Calculated properties

DFT-PBE gives zirconium niobium oxide (Zr2NbO6) (space group P-3m1, #164) (+3% biaxial strain parallel to (0001), zero out-of-plane strain) a density of states within about 0.2 eV of the Fermi energy of 0.697 states/eV per atom and an average in-plane stress (tensile positive) of 13.78 GPa.
DFT-PBEsol predicts that the Rh-Co-Ni compound RhCo2Ni (space group Pmm2, #25) has a density of states within about 0.2 eV of the Fermi energy of 1.036 states/eV per atom, a spin polarisation in the vicinity of the Fermi level of -40.02 % and a highest spin magnetic moment among all atomic sites of 1.884 μ_B.